Computed values

## Mg₂GaAl₃O₈ (R3m), -1.2% biaxial strain in the (10-10) plane
GGA-PBEsol results
electron band mass: 0.35 m0

## AlGaPbBr₆ (R3), +1% uniaxial strain along [11-20]
r²SCAN+D3(BJ) results
average volume per atom: 34 Å^3/atom

## C₆H₄Br₂S (P2₁/c)
HSE06+D3 results
remark: doubtful
electron band mass: 4.41 m0

## Ga₂Te₂ClBr (Cm)
revM06 results
theoretical lowest direct bandgap: 3.623 eV

## Ti₂FeIr₂PdZnGa (I2₁2₁2₁), +2.4% uniaxial strain along [100], other dimensions held
r²SCAN results
total magnetic moment per atom: 0.1 μB per atom

## C₅H₁₁NO₂ (P2₁/c)
HSE06+D3(BJ) results
theoretical lowest direct bandgap: 7.255 eV

## BaCaMnO₄ (I4mm), +1% uniaxial strain along [001]
HSE results
maximum atom-resolved spin moment: 2.704 μB

## inverse spinel Mg2TiO4 (Imma), +1.5% biaxial strain in the (001) plane
rigid-ion Morse (force field) results
average volume per atom: 11 Å^3/atom

## Pt₃Pd₂Cu (P3̄m1)
EAM (force field) results
average volume per atom: 14 Å^3/atom

## CS2 (Pbcn)
rev-vdW-DF2 results
average volume per atom: 26 Å^3/atom

## CsICl₆ (R3̄)
rSCAN results
average volume per atom: 31 Å^3/atom

## Pb7SiC4 (P3m1), at 2 GPa
r²SCAN+rVV10 results
mean density of states in a window of roughly ±0.4 eV centred on EF: 0.291 states/eV per atom

## Ag₂FeV₃O₁₀ (Pm)
PBE+U results
cell parameter a: 5.292 Å
lattice parameter b: 3.596 Å
cell parameter along the c axis: 11.79 Å
conventional unit cell angle β: 92.60 °

## LiAgScAlS₄ (I4̄)
mBJ results
direction-averaged hole mass mh (harmonic mean): 2.399 m0

## Pt₃Cu₃Ga₂ (Pmmm)
HSE results
E_form: -0.5 eV atom⁻¹

## PbMoF₆ (Fm3̄m)
PET-OMat-S (machine-learned potential) results
average volume per atom: 22 Å^3/atom

## Hf₂Sn (I4/mmm), +3% biaxial strain in the (001) plane, other dimensions held
WC results
average vF: 3.352 10⁵ m/s

## MnFe₃Co₃Pt (P4mm), -3% biaxial strain in the (001) plane, other dimensions held
LDA results
remark: not the ground state; doubtful
theoretical energy gap: 0.0 eV

## K₂CaPbI₆ (Fm3̄m)
HSE results
average volume per atom: 49 Å^3/atom

## Ti7Co (Im-3m)
PET-OMat-S (machine-learned potential) results
longitudinal wave speed cL in a polycrystal: 5.096 km s⁻¹
polycrystalline transverse sound velocity: 1.878 km s⁻¹
elastic Debye temperature θD: 252.0 K

## Sr₂RuAgZn₆ (C2/m)
HSE12s results
average volume per atom: 23 Å^3/atom

## Y₅Ti₃Sb₈ (R3̄m)
r²SCAN results
mean density of states in a window of roughly ±0.4 eV centred on EF: 0.635 states/eV per atom

## Sc₄Ni₆SiGe (P3̄m1)
mBEEF results
mean density of states in a window of roughly ±0.4 eV centred on EF: 0.548 states/eV per atom

## RbCuGe₂ (P4₂/mmc)
rSCAN results
E_form: 0.5 eV atom⁻¹